With r2SCAN on r2SCAN+rVV10 geometries, we obtain for a surface Mo atom (bonded to H and 10 Mo; level with the adsorbate-free surface's top heavy atom; one of 2 alike) beside reacted AlH3(NMe3) (split into C3H11AlN (on Mo) and H (on Mo)) on bare (110)-oriented molybdenum surface (θ = 0.89 nm⁻²) (remark: other products may be lower) a ground-state Bader charge of Mo of 0.05 e and a net Bader charge of the core-ionized molybdenum atom, core-hole charge included of -0.38 e.
With r2SCAN meta-GGA, we obtain for vacancy-assisted Mo migration in AlSc (Pm3̄m) (starting from Mo_Sc + V_Sc, lowest-energy pair with Mo moved to the Al site) a Bader charge of Mo in the lowest-energy configuration of -1.45 e, a local magnetic moment on Mo in the most stable configuration of 0 μ_B, a ground-state relaxation volume of -17.1 Å3, a shortest Mo-Al distance in the lowest-energy state of 2.74 Å and a shortest Mo-Sc distance in the lowest-energy state of 2.85 Å.
With r2SCAN meta-GGA, we obtain for interstitially incorporated Mo in amorphous CaMgSi₂O₆ (net charge +1, mean of per-cell minimum-energy sites) (remark: a learned potential made the glass) a net atomic charge of Mo from Bader analysis of 1.46 e and a total magnetic moment of 3 μ_B.